Si(111), with one H on each top Si atom, etch step (*Si)SiHCl2 → *SiH + SiCl2(g) (SiCl2 leaving), 1.15 nm² cell by rev-vdW-DF2//r²SCAN+rVV10 (remark: r2SCAN+rVV10 missed its lab check on barriers) → reaction barrier height 1.83 eV, reverse barrier from the adsorbed products 0.43 eV, effective barrier (largest energy rise from an earlier to a later state along the pathway, including desorption) 1.83 eV
amorphous SiO2 with 4.1 OH per nm², reaction O-H* + TiI4 → O-TiI3* + HI, 1.45 nm² cell by rev-vdW-DF2//r²SCAN+rVV10 (remark: r2SCAN+rVV10 missed its lab check on barriers; a lower path may exist; one patch of a glass that a learned potential made; the slab has a lower form) → E_a from the adsorbed state 0.28 eV, ΔE‡ relative to the separated reactants -0.28 eV
fluorinated (10-10)-oriented wurtzite ZnO, fluorine areal density 11.9×10¹⁴ cm⁻², ligand transfer F* + B(CH3)3 → CH3* + BF(CH3)2, which hands CH3 to a top Zn atom (originally bonded to 4 F and 1 O), in-plane supercell area: 1.34 nm2 by ωB97M-V//r²SCAN+rVV10 (remark: r2SCAN+rVV10 missed its lab check on barriers; the surface is metastable, as it has a lower form) → intrinsic activation energy (relative to the adsorbed reactant) 0.65 eV, saddle-point energy relative to the separated reactants 0.17 eV, reverse barrier from the adsorbed products 0.81 eV, overall activation energy with desorption included, taken as the largest climb from any state to a later one 0.65 eV
(001)-(2×1) surface of Si with a Ge surface layer one atom thick, clean away from the reaction site, reaction In(CH3)2* → InCH3* + CH3* (decomposition of an adsorbed fragment; the group's CH3 moves to a surface Ge atom that is three or more bonds from its site, and its In atom bonds to a surface Ge atom that is two bonds from its site) at the two atoms of one dimer (Ge-In(CH3)2 and Ge-CH3), 2.36 nm² simulation cell by HSE06-D3(BJ)//r²SCAN+rVV10 (remark: r2SCAN+rVV10 missed its lab check on barriers; a state with two lone dangling bonds may have a lower, spin-polarized form) → forward activation energy 0.16 eV